DFT results

When a pair made of Y on the Zr site and Nb on the Zr site in baddeleyite (ZrO<sub>2</sub>) (charge -1, spin 1/2, about C1 symmetry, nucleus: O with 1 Nb at 2.01 Å, 1 Zr at 2.02 Å and 1 Y at 2.19 Å, 2.01 Å from the atom with the most spin) is calculated with DD-PBE0 on HSE06 geometries, the ¹⁷O isotropic hyperfine coupling constant is 2.33 MHz, the anisotropic ¹⁷O hyperfine coupling constant b (A∥ = a + 2b) is -1.99 MHz, the C<sub>Q</sub>(¹⁷O) is 1.62 MHz and the atomic spin population (Voronoi partitioning) is 0.011 electrons.
We ran HSE06 on Ir in an interstitial position in α-Al<sub>2</sub>O<sub>3</sub> [R-3c] (charge -2, spin 1/2, about C1 symmetry, nucleus: O with 4 Al at 1.88 to 2.02 Å, 2.51 Å from the atom with the most spin) (remark: a lower, rearranged state exists) and found that its ¹⁷O isotropic hyperfine coupling constant is -125 MHz, its anisotropic ¹⁷O hyperfine coupling constant b (A∥ = a + 2b) is -13.7 MHz, its C<sub>Q</sub>(¹⁷O) is 1.79 MHz, its asymmetry parameter η is 0.13, its atomic spin population (Voronoi partitioning) is 0.108 electrons and its atomic s spin population ρ<sub>s</sub> (PAW sphere) is 0.014 electrons.
When C on O's site next to Si on Hf's site in HfO2 [Pca21] (charge +1, spin 1/2, on the O site with 4 Hf at a mean 2.18 Å, about C1 symmetry, nucleus: O with 3 Hf at 2.02 to 2.14 Å, 3.14 Å from the atom with the most spin) is calculated with PBEsol on HSE06 geometries (remark: the electron may be partly the host's own), the ¹⁷O isotropic hyperfine coupling constant is -6.79 MHz, the anisotropic ¹⁷O hyperfine coupling constant b (A∥ = a + 2b) is -3.34 MHz, the C<sub>Q</sub>(¹⁷O) is 0.98 MHz and the atomic spin population (Voronoi partitioning) is 0.027 electrons.
We ran PBEsol on HSE06 geometries on Co on Ti's site in tetragonal SrTiO3 [I4/mcm] (charge +1, spin 1, about C1 symmetry, nucleus: O with 1 Ti at 1.88 Å, 1 Co at 1.99 Å and 3 Sr at 2.68 to 2.77 Å, 1.99 Å from the atom with the most spin) (remark: a lower, rearranged state exists; some of the distortion may be the host's own) and found that its ¹⁷O isotropic hyperfine coupling constant is -0.91 MHz, its anisotropic ¹⁷O hyperfine coupling constant b (A∥ = a + 2b) is 0.36 MHz, its C<sub>Q</sub>(¹⁷O) is -4.24 MHz and its atomic spin population (Voronoi partitioning) is -0.014 electrons.
When a pair made of La on the Hf site and La on the Hf site in hafnon (HfSiO<sub>4</sub>) (charge -1, spin 1/2, about C2h symmetry, nucleus: O with 1 Si at 1.61 Å, 1 Hf at 2.16 Å and 1 La at 2.27 Å, 4.18 Å from the atom with the most spin, mean of 2 alike) is calculated with PBEsol on HSE06 geometries, the ¹⁷O isotropic hyperfine coupling constant is -5.56 MHz, the anisotropic ¹⁷O hyperfine coupling constant b (A∥ = a + 2b) is -9.55 MHz and the atomic spin population (Voronoi partitioning) is 0.059 electrons.
When Pt on Ti's site in rutile TiO2 [P42/mnm] (charge -1, spin 1/2, about D2h symmetry, nucleus: O with 2 Ti at 1.87 to 1.88 Å and 1 Pt at 2.08 Å, 2.08 Å from the atom with the most spin, mean of 2 alike) is calculated with r2SCAN on HSE06 geometries (remark: in a test radical the isotropic part was over 25% off the all-electron value), the ¹⁷O isotropic hyperfine coupling constant is -72.9 MHz and the anisotropic ¹⁷O hyperfine coupling constant b (A∥ = a + 2b) is -2.98 MHz.
When a pair made of H in an interstitial position and Ti on the Hf site in HfZrO<sub>4</sub> [Pc] (polar orthorhombic phase, Hf and Zr in alternate (001) planes, charge 0, spin 1/2, about C1 symmetry, nucleus: O with 1 Ti at 2.08 Å, 2 Zr at 2.12 to 2.23 Å and 1 Hf at 2.22 Å, 2.08 Å from the atom with the most spin) is calculated with HSE06, the ¹⁷O isotropic hyperfine coupling constant is 2.57 MHz, the anisotropic ¹⁷O hyperfine coupling constant b (A∥ = a + 2b) is -1.60 MHz, the C<sub>Q</sub>(¹⁷O) is -1.38 MHz, the asymmetry parameter η is 0.38, the atomic spin population (Voronoi partitioning) is 0.007 electrons and the site-projected net spin of p character (PAW sphere) is -0.003 electrons.
We ran DD-PBE0 on HSE06 geometries on Ir on Ge's site in rutile GeO2 [P42/mnm] (charge +1, spin 1, about D2h symmetry, nucleus: O with 2 Ge at 1.91 Å and 1 Ir at 1.92 Å, 1.92 Å from the atom with the most spin, mean of 2 alike) and found that its ¹⁷O isotropic hyperfine coupling constant is -3.27 MHz, its anisotropic ¹⁷O hyperfine coupling constant b (A∥ = a + 2b) is -7.78 MHz, its C<sub>Q</sub>(¹⁷O) is 7.01 MHz and its atomic spin population (Voronoi partitioning) is 0.123 electrons.
We ran DD-PBE0 on HSE06 geometries on a pair made of the O self-interstitial and Hf on the Y site in cubic Y<sub>2</sub>O<sub>3</sub> (charge 0, spin 1/2, on the Y site with 6 O at a mean 2.28 Å, about C1 symmetry, nucleus: O with 1 Hf at 2.14 Å and 3 Y at 2.22 to 2.34 Å, 2.51 Å from the atom with the most spin) (remark: this charge is never the stable one) and found that its ¹⁷O isotropic hyperfine coupling constant is -3.61 MHz, its anisotropic ¹⁷O hyperfine coupling constant b (A∥ = a + 2b) is -3.27 MHz, its C<sub>Q</sub>(¹⁷O) is -1.85 MHz and its atomic spin population (Voronoi partitioning) is 0.015 electrons.
When a pair made of Ti on the Mg site and Ga on the Mg site in MgO [Fm-3m] (charge -1, spin 1, about C2v symmetry, nucleus: O with 5 Mg at 1.97 to 2.15 Å, 3.63 Å from the atom with the most spin, mean of 2 alike) is calculated with HSE06, the ¹⁷O isotropic hyperfine coupling constant is 0.59 MHz, the anisotropic ¹⁷O hyperfine coupling constant b (A∥ = a + 2b) is -0.69 MHz, the C<sub>Q</sub>(¹⁷O) is 0.84 MHz, the asymmetry parameter η is 0.10, the atomic spin population (Voronoi partitioning) is 0.002 electrons and the site-projected net spin of p character (PAW sphere) is 0.002 electrons.